Cs4Cu4Te3Se (Cm)
functional: MS-B86bl
remark: doubtful: it includes the strain energy of another functional's geometry
ΔE_mix vs. Cmcm CsCuSe and Cmcm CsCuTe: 3.132 meV atom⁻¹